Ba3Ca (space group P-6m2), (11-20) surface, 4.2 Å film by vdW-DF3-opt2 -> computed bandgap energy 0.00 eV
NbW3Se6Te2 (space group P3m1), Bi substituting for Te (site 1 of 2), 1 in 6 by rev-vdW-DF2 (remark: doubtful: the average over energy may be far from the value at the Fermi level itself, and can even change the other way) -> density of states N(E) averaged over approximately EF ± 0.4 eV 0.418 states/eV per atom
Cu4SnSiSe2Te4 (space group Cm) by r2SCAN -> enthalpy of formation -0.18 eV/atom
KZrF5 (001) surface (space group Immm), 9.1 Å slab by PET-MAD-S 1.6 (machine-learned potential) -> surface energy γ 0.20 J/m²